DFT results

formula & space group & theory & computed E_gap [eV] \\
\hline
CaZrSiO5 & C2/c & HSE06 & 6.27 \\